Calculated properties

## MgAl2TiO6 (Pna2_1)
r²SCAN results
calculated energy band gap: 3.86 eV

## LaNbS4 (Pc)
r2SCAN+rVV10 results
cell volume per atom: 20.4 Å3/atom

## CaLa2ZrSe6 (P2_1/c)
PET-MAD, harmonic, on a structure that the potential relaxed and DFT didn't results
wavenumber of the lowest-lying q = 0 optical phonon computed with an ML potential (negative for an unstable mode): 54 cm-1
maximum phonon frequency at Γ from a machine-learned interatomic potential (no NAC): 252 cm-1
minimum phonon frequency over cell-doubling q-points with a machine-learned interatomic potential (negative values denote imaginary frequencies): 32 cm-1
frequency of the most unstable phonon mode with a machine-learned interatomic potential (negative, or 0 if all modes are stable): 0 cm-1
MLIP maximum phonon frequency: 270 cm-1
⟨ωph⟩ (ML potential): 129 cm-1

## CoPd3 (P-6m2), double counting: fixed, bands: pbesol, kelvin: 600
PBEsol+DMFT at 600 K with a fixed double counting results
magnetic-ion share of the DMFT DOS at the gap edge where that share is smaller (0 if gapless or if a wide band sets the gap): 0.00 %
site-averaged persistent magnetic moment μ_Co in DMFT: 1.87 Bohr magnetons

## O-form P2O5
the RPA on formation and cohesion (on r2SCAN's orbitals) results
RPA formation energy: -2.08 eV/atom
E_coh (RPA): 4.79 eV/atom
experimental value: formation enthalpy -3096 kJ/mol for P4O10 (orthorhombic, 298 K); P4O10 (phase not stated): cohesive energy 6734.3 kJ/mol (enthalpy of atomisation at 298 K)

## MnCu3Al4 (R-3m), (0001) slab
r²SCAN results
γ_surf: 1.38 J m-2

## CuPdO2 (Pmna)
r2SCAN+U results
magnetic moment per atom: 0.00 μB per atom

## Na2NiH6 (Fm-3m)
HSE results
calculated smallest direct band-gap energy Eg,dir: 4.89 eV

## Mn2Au3Si (Fd-3m)
r²SCAN results
cell volume per atom: 15.7 Å3/atom

## BaAcTiS4 (P4/nmm)
HSE results
cell volume per atom: 26.7 Å3/atom

## Ge5Se4S (Pnma)
HSE06+D3 results
formation energy per atom: -0.27 eV/atom

## Zn3Fe2SiS8 (Pc)
r²SCAN results
cell volume per atom: 20.5 Å3/atom

## CuVF4 (Immm)
r2SCAN+U results
formation energy per atom: -2.32 eV/atom

## Rb2HfTaTe6 (Fm-3m)
r2SCAN+rVV10 results
mass per unit volume: 6.28 g/cm^3
energy relative to the most stable decomposition products: 196 meV atom⁻¹
atomisation energy per atom: 3.84 eV/atom
DOS(EF): 0.44 per eV per atom

## MnO2 (Pbcn)
r2SCAN+U results
largest altermagnetic band splitting: 0.33 eV
average altermagnetic spin splitting: 0.056 eV
energy by which the lowest altermagnetic ordering is favored over its best non-AM competitor: 0.0 meV per magnetic atom

## Hg2CdF6 (Cmce)
r²SCAN results
mass per unit volume: 8.51 g/cm^3
energy relative to the most stable decomposition products: 19 meV atom⁻¹
atomisation energy per atom: 2.70 eV/atom

## Na4PbTi3(CN2)8 (R-3m)
r²SCAN results
remark: the magnetic order is undecided
highest magnetic moment on any atom: 0.50 Bohr magnetons
magnetization: 0.06 T
magnitude of the spin polarisation P at the Fermi energy: 100 %
energy of the lowest non-ferromagnetic order relative to the ferromagnetic state: 0.0 meV per magnetic atom

## Sr2AgCdSnBi (P3m1)
r2SCAN+rVV10 results
shear modulus: 28 GPa
modulus of elasticity in tension: 68 GPa

## Fe4CoB3 (I4/mcm), (114) slab
GGA-PBEsol results
γ_surf: 3.06 J m-2

## Zr2MnCoSi2 (P2_1/m)
r²SCAN results
compression modulus: 140 GPa

## InZrSbO6 (P2)
r2SCAN+rVV10 results
formation energy per atom: -2.42 eV/atom

## Co5SiP2 (P4/nmm)
r2SCAN+rVV10 results
magnetic moment per atom: 0.00 μB per atom

## GaNbWO6 (P4/nmm)
r²SCAN results
calculated smallest direct band-gap energy Eg,dir: 1.59 eV

## V4O9(OH) (Aem2)
r2SCAN+U results
magnetic moment per atom: 0.00 μB per atom